Simulation summary

Crystal, Space group, Theory, Volumetric mass density [g/cc]
PtSi64, P-43m, DFT-r2SCAN, 2.55
FeRu4Al5, "P4/mmm, #123", DFT-r2SCAN, 7.48
La3SbS6, "Cmc21, #36", r²SCAN+rVV10, 4.48
Sr2Ir3AgSb4, P-4m2, DFT-r2SCAN, 9.74